DFT results

Q: What does r2SCAN+rVV10 give for isolated sodium adatom on an unsupported 2H-MoSe2 monolayer (remark: depends on the cell's size; a carrier spreads over the cell; such values missed their lab check)?
A: The (0/+) CTL above the VBM is 1.21 eV, the (0/+) CTL below the CBM is 0.36 eV and the CTL (+1/0) w.r.t. vacuum is -4.37 eV.

Q: What does r2SCAN with HSE06 band edges give for interstitial Mo in ZrO2 (space group P42/nmc) (remark: a lower state may be missing; less sure for a partly filled d or f shell; an unsure finite-size correction; the host's gap may be too narrow)?
A: The (2+/3+) CTL above the VBM is 2.65 eV and the (2+/3+) CTL below the CBM is 3.06 eV.

Task: estimate the r2SCAN+rVV10 + spin-orbit coupling result for Bi substitutional at the Se site of freestanding single-layer 2H-WSe2 (remark: such values missed their lab check).
Answer: (0/+) CTL above the VBM -0.25 eV, (0/+) CTL below the CBM 1.66 eV, CTL (+1/0) w.r.t. vacuum -5.34 eV, (-/0) CTL above the VBM 0.53 eV, (-/0) CTL below the CBM 0.88 eV and CTL (0/-1) w.r.t. vacuum -4.56 eV

Q: What does rev-vdW-DF2 give for interstitial H inside the layer in free-standing monolayer 2H-WS2 (remark: depends on the cell's size; the same atoms are lower as another defect; such values missed their lab check)?
A: The (-/0) CTL above the VBM is 2.11 eV, the (-/0) CTL below the CBM is -0.24 eV and the CTL (0/-1) w.r.t. vacuum is -3.82 eV.

Task: estimate the HSE06 result for an O_i center in alpha-gallium(III) nitride (most stable configuration of each charge state) (remark: not checked against measurements).
Answer: (2-/0) CTL above the VBM 2.82 eV, dε(0/-2)/dP, referenced to the VBM 1 meV/GPa and shift per unit pressure of the (0/-2) trap depth measured from the conduction band edge, E_C − E_T 37 meV/GPa

Q: What does G0W0@r2SCAN + r2SCAN relaxation energies give for a N_O center in magnesium aluminum oxide spinel (remark: an unsure finite-size correction; the carriers may be the host's own; a charge may not be stable; the host's gap may be too narrow; not converged with the cell's size; not checked against measurements)?
A: The (3+/4+) CTL above the VBM is 0.75 eV and the (2+/3+) CTL above the VBM is 1.80 eV.

Q: What does HSE06 give for substitutional Ag on the Sn site in freestanding 1T-SnS2 monolayer (remark: the same atoms are lower as another defect; such values missed their lab check)?
A: The (0/+) CTL above the VBM is 0.93 eV, the (0/+) CTL below the CBM is 1.60 eV and the CTL (+1/0) w.r.t. vacuum is -6.52 eV.

Q: What does HSE06 give for an Ag_In center in IGZO (ZnInGaO4) (space group R3m) (remark: less sure for a partly filled d or f shell; a charge may not be stable; the host's gap may be too narrow)?
A: The (+/2+) CTL above the VBM is 0.28 eV and the (+/2+) CTL below the CBM is 2.75 eV.

Q: What does r2SCAN+rVV10 with HSE06 band edges give for Ba on In's site in zinc-blende InP (space group F-43m) (remark: not converged with the cell's size; this method missed its lab check)?
A: The (0/+) CTL above the VBM is 0.45 eV and the (0/+) CTL below the CBM is 0.97 eV.

Task: estimate the DD-RSH-CAM result for an Ar_i center in hafnium dioxide (HfO2) (space group Pca21) (remark: the carriers may be the host's own; a lower state may be missing; this method missed its lab check).
Answer: (2-/0) CTL above the VBM 5.79 eV and (2-/0) CTL below the CBM 1.31 eV

Q: What does HSE06 give for a Mg_i center in silicon carbodiimide nitride (Si2CN4) (space group Aea2) (remark: a lower state may be missing; the carriers may be the host's own; a charge may not be stable; the host's gap may be too narrow; this method missed its lab check)?
A: The (+/2+) CTL above the VBM is 3.17 eV, the (+/2+) CTL below the CBM is 2.64 eV, the (0/+) CTL above the VBM is 3.32 eV and the (0/+) CTL below the CBM is 2.49 eV.

Q: What does rev-vdW-DF2 give for a single F atom adsorbed on a suspended h-BN monolayer (remark: such values missed their lab check)?
A: The (-/0) CTL above the VBM is 1.01 eV and the CTL (0/-1) w.r.t. vacuum is -4.96 eV.

Task: estimate the DD-r2SCAN result for a Mn_Si center in 4H-carborundum (hexagonal Si site, spin moment 2 μB in charge state +1 and 3 μB in charge state 0).
Answer: (0/+) CTL above the VBM 1.18 eV and (0/+) CTL below the CBM 2.32 eV

Q: What does HSE06 give for a Cu_As center in monoclinic arsenic(III) selenide (4e Wyckoff site, 3 Se neighbours, mean distance 2.43 Å) (remark: less sure for a partly filled d or f shell; this method missed its lab check)?
A: The (-/2+) CTL above the VBM is 0.60 eV, the (-/2+) CTL below the CBM is 1.45 eV, the (2-/-) CTL above the VBM is 1.38 eV and the (2-/-) CTL below the CBM is 0.68 eV.

Q: What does rev-vdW-DF2 give for Ge substitutional at the S site of freestanding single-layer 2H-MoS2 (remark: such values missed their lab check)?
A: The (2-/-) CTL above the VBM is 1.92 eV, the (2-/-) CTL below the CBM is -0.19 eV and the CTL (-1/-2) w.r.t. vacuum is -4.24 eV.

Q: What does r2SCAN with HSE06 band edges give for a Sr_Ge center in diamond-cubic germanium (space group Fd-3m) (remark: an unsure finite-size correction; not converged with the cell's size; spin-orbit coupling matters here, and is left out; a charge may not be stable; this method missed its lab check)?
A: The (-/0) CTL above the VBM is 0.23 eV, the (-/0) CTL below the CBM is 0.53 eV, the (2-/-) CTL above the VBM is 0.41 eV and the (2-/-) CTL below the CBM is 0.35 eV.

Q: What does G0W0@r2SCAN + r2SCAN relaxation energies give for a Ta_Si center in ordered Ge0.25Si0.75 (space group P-4m2) (ordered alloy, host site 2g (neighbors: 2 × Si, 2 × Ge, ⟨d⟩ = 2.38 Å)) (remark: spin-orbit coupling matters here, and is left out; less sure for a partly filled d or f shell; not converged with the cell's size; not checked against measurements)?
A: The (0/+) CTL above the VBM is 0.35 eV.

Task: estimate the r2SCAN with HSE06 band edges result for a F_i center in ordered Hf0.5Zr0.5O2 (space group P-1) (atomically ordered alloy) (remark: a lower state may be missing; the guest may have taken a host atom's site; the host's gap may be too narrow; the carriers probably lie mostly on the host's atoms).
Answer: (-/+) CTL above the VBM 1.76 eV and (-/+) CTL below the CBM 3.62 eV

Task: estimate the HSE06 result for a Sb_Hf center in zircon-type hafnium orthosilicate (most stable configuration of each charge state) (remark: not checked against measurements).
Answer: (-/+) CTL above the VBM 3.20 eV, dε(+1/-1)/dP, referenced to the VBM 50 meV/GPa and shift per unit pressure of the (+1/-1) trap depth measured from the conduction band edge, E_C − E_T -26 meV/GPa

Task: estimate the G0W0@r2SCAN + r2SCAN relaxation energies result for interstitial W in cubic SrTiO3 (space group Pm-3m) (remark: a lower state may be missing; spin-orbit coupling matters here, and is left out; less sure for a partly filled d or f shell; the host's gap is unsure; a doubtful quasiparticle; not converged with the cell's size; not checked against measurements).
Answer: (4+/5+) CTL above the VBM 2.74 eV

Q: What does HSE06 give for a Cl_As center in ordered In0.75Al0.25As (space group P-43m) (atomically ordered alloy) (remark: spin-orbit coupling matters here, and is left out)?
A: The (0/2+) CTL above the VBM is 0.96 eV and the (0/2+) CTL below the CBM is 0.08 eV.

Q: What does PBEsol on r2SCAN geometries give for interstitial Al in amorphous HfSiO4 (averaged over cells with only the lowest-energy site of each counted) (remark: not checked against measurements; a learned potential made the glass; a charge between them is left out, as it didn't stay on the guest)?
A: The (+/3+) CTL above the VBM is 2.91 eV.

Q: What does rev-vdW-DF2 give for a vacancy on an inner site of S in free-standing monolayer TiS3 (remark: a shallow level, mostly set by the cell's size; depends on the cell's size; the same atoms are lower as another defect; such values missed their lab check)?
A: The (0/+) CTL above the VBM is 0.06 eV, the (0/+) CTL below the CBM is 0.24 eV and the CTL (+1/0) w.r.t. vacuum is -5.52 eV.

Task: estimate the G0W0@r2SCAN + r2SCAN relaxation energies result for substitutional vanadium in cubic diamond (carbon) (remark: less sure for a partly filled d or f shell; the host's gap may be too narrow; not converged with the cell's size; not checked against measurements).
Answer: (0/+) CTL above the VBM 1.75 eV

Task: estimate the r2SCAN+rVV10 on r2SCAN geometries result for an extra Cu atom in amorphous As2Se3 (mean over cells' lowest sites) (remark: not checked against measurements; a learned potential made the glass; the guest binds to a flaw of the glass in some cells).
Answer: (-/+) CTL above the VBM 0.65 eV

Q: What does HSE06 give for Ge at the Sn site of monolayer SnSe in its puckered, phosphorene-type phase (free-standing) (remark: an unsure charge correction; such values missed their lab check)?
A: The (0/2+) CTL above the VBM is -0.22 eV, the (0/2+) CTL below the CBM is 1.82 eV and the CTL (+2/0) w.r.t. vacuum is -4.99 eV.

Task: estimate the r2SCAN result for an added Al atom in a-SiCN:H (H content 21 at.%) (averaged over cells with only the lowest-energy site of each counted) (remark: not checked against measurements; the glass is a bond-switching model; the guest binds to a flaw of the glass in some cells; an electronic state is unsure).
Answer: (0/+) CTL above the VBM 1.00 eV

Q: What does G0W0@r2SCAN + r2SCAN relaxation energies give for interstitial Si in CuAu-ordered GaAlAs2 (space group P-4m2) (an ordered alloy) (remark: a lower state may be missing; not converged with the cell's size; not checked against measurements)?
A: The (0/2+) CTL above the VBM is 0.97 eV.

Task: estimate the DD-RSH-CAM result for a Ru_i center in zinc-blende aluminium arsenide (space group F-43m) (remark: a lower state may be missing; less sure for a partly filled d or f shell; this method missed its lab check).
Answer: (+/2+) CTL above the VBM 0.44 eV, (+/2+) CTL below the CBM 1.80 eV, (0/+) CTL above the VBM 0.92 eV and (0/+) CTL below the CBM 1.31 eV

Q: What does dielectric-dependent range-separated hybrid r2SCAN give for F adsorbed on free-standing monolayer 1T-ZrS2 (remark: the same atoms are lower as another defect; such values missed their lab check)?
A: The (-/+) CTL above the VBM is 0.75 eV, the (-/+) CTL below the CBM is 2.10 eV and the CTL (+1/-1) w.r.t. vacuum is -6.75 eV.

Q: What does DD-r2SCAN give for a Cd_Si center in low quartz (silicon dioxide) (most stable configuration of each charge state) (remark: not checked against measurements)?
A: The (2-/-) CTL above the VBM is 5.02 eV, the dε(-1/-2)/dP, referenced to the VBM is -16 meV/GPa and the shift per unit pressure of the (-1/-2) trap depth measured from the conduction band edge, E_C − E_T is 145 meV/GPa.

Q: What does rev-vdW-DF2 give for substitutional In on the Sn site in freestanding 1T-SnSe2 monolayer (remark: such values missed their lab check)?
A: The (-/+) CTL above the VBM is 0.25 eV, the (-/+) CTL below the CBM is 0.46 eV and the CTL (+1/-1) w.r.t. vacuum is -5.93 eV.